Computed values

GGA-PBEsol gives Al₃Cu₂Sr₄(110) (C2/m) (film thickness 11.7 Å) a density of states within about 0.2 eV of the Fermi level of 0.736 states/eV per atom. TASK gives an atomically thin sheet of NiS₆F₂ (C2/m) (2 ML) (remark: not the ground state) a largest spin moment on one atom of 1.666 μB. GGA-PBEsol predicts that RhIrTi₄ (P4/mmm) has a lowest optical phonon at the zone centre (negative if imaginary) of 102.0 cm⁻¹. GGA-PBEsol gives Co₅Fe₄ (I4/mmm) a volume of 10.9 Å³ per atom. mBEEF predicts that Sn substituting for Al in Nb5Al (C2/m) (1 in 4) (remark: doubtful: it includes the strain energy of another functional's geometry) has a substitution energy of -0.06 eV. GGA-PBEsol predicts that ScRhPtSn (I-4m2) has a density of states within about 0.4 eV of the Fermi level of 0.469 states/eV per atom. DFT-LDA gives Al₂CoFe₄ (R3̄m) a magnetic moment of 0.99 μB per atom. GGA-PBEsol predicts that NiTiHf₂ (P4/mmm) has a density of states within about 0.2 eV of the Fermi level of 1.027 states/eV per atom, a mean Fermi velocity of 2.846 10⁵ m/s, a shear modulus (Hill average) of 53.05 GPa, a Young's modulus (Hill average) of 140.6 GPa, an elastic constant C11 of 220.4 GPa and an elastic constant C12 of 80.49 GPa. HSE gives Cu₇PdPt₄ (P3̄m1) a bulk modulus of 181 GPa. HSE gives Hf2ZrTi7Zn10 (I4mm) (remark: doubtful: it includes the strain energy of another functional's geometry) an energy of mixing from HfZr4Zn5 and HfTi4Zn5 in the P4/mmm structure of 4.926 meV/atom. r2SCAN+SOC gives TiTaNbMo6 (Fmm2) (remark: doubtful: it includes the strain energy of another functional's geometry) a formation energy of -0.08 eV per atom. GGA-PBEsol predicts that Ni₃GeSe₄(100) (I4̄2m) (film thickness 10.7 Å) has a surface energy of 0.61 J/m². r²SCAN gives Al₂HfSc₄(101̄1) (R3̄m) (film thickness 8.2 Å) a mean distance to the nearest neighbour of 2.790 Å, a distance between the film's outermost nuclei of 7.584 Å and a shortest distance between two atoms of 2.678 Å. DFT-LDA predicts that a neutral molybdenum-site vacancy (next to 8 Ge and 2 Si) in ordered MoSi₀.₅Ge₁.₅ (Cm) (36-atom supercell, referenced to the pure elements) (remark: doubtful: it includes the strain energy of another functional's geometry) has a formation energy of 2.65 eV. DFT-LDA gives AlIrTiMg(110) (F4̄3m) (film thickness 4.4 Å) (remark: doubtful: it includes the strain energy of another functional's geometry) a surface energy of 1.78 J/m². DFT-LDA predicts that a neutral indium-site vacancy (site 2 of 7) in GaIn₇Se₄S₄ (P1) (periodic cell with 32 atoms) (remark: doubtful) has a net spin moment of the cell of 0.207 μB and a largest spin moment on one atom of 0.069 μB. MS0 predicts that thallium replacing indium in Ga₂In₂Mg₇ (C2/m) (site fraction 1/6) has a density of states within about 0.4 eV of the Fermi level of 0.342 states/eV per atom. r2SCAN+D3(BJ) gives a neutral Se-on-W antisite (next to 2 S and 4 Se) in W2Mo3S4Se6 (Cm) (30-atom cell, from the pure elements) a formation energy of 5.33 eV. r²SCAN predicts that Ag₅Au₃(100) (I4̄m2) (film thickness 4.1 Å) has a calculated band gap of 0.00 eV. r²SCAN gives a neutral platinum-site vacancy in Cu₂PtRh (P4/mmm) (periodic cell with 32 atoms) a mean outward shift of the defect site's first shell of neighbours of -0.043 Å and a largest shift of a host atom of 0.065 Å. r²SCAN predicts that Au substituting for Si in akimotoite (MgSiO3) (R-3) (1 in 8) (remark: doubtful: two programs disagree under PBEsol) has a substitution energy of 10.57 eV. r2SCAN+D4 gives ordered LiBr₀.₅I₀.₅(110) (I4̄2d) (film thickness 8.6 Å) an electron affinity of 1.74 eV. PET-MAD-S 1.6 (machine-learned potential) gives Rh₂Ru (P3̄m1) a volume of 13.6 Å³ per atom. v2-sregTM predicts that Pt₂YBaP₂(112̄0) (P3̄m1) (film thickness 4.1 Å) (remark: doubtful) has a density of states within about 0.2 eV of the Fermi level of 0.423 states/eV per atom.